Calculated properties

iridium nickel boride (IrNi3B2) in C2/m, No. 12, (110) facet, 10.1 Å thin film
functional: HLE17
density of states within about 0.2 eV of the Fermi level: 0.527 states/eV per atom